Calculated properties

r²SCAN gives the (310) surface of Sc5Se2 (C2/c) a work function of 3.1 eV.

r²SCAN gives trigonal Ti<sub>3</sub>NbAl<sub>2</sub>(11-20) surface (No. 164) a work function of 4.4 eV.